DFT results

the study of a defect (r2SCAN, against HSE06's band edges) gives the point defect Naᵢ in danburite (CaSi₂B₂O₈) a defect formation energy at mid-gap under the most favorable growth conditions of 0.86 eV and an interstitial formation energy at mid-gap (elemental reference) of -0.25 eV.
the study of a defect (r2SCAN, against HSE06's band edges) gives the point defect Au_Ti in orthorhombic TiGeO₄ in Cmmm, orthorhombic a defect formation energy at mid-gap under the most favorable growth conditions of 3.31 eV.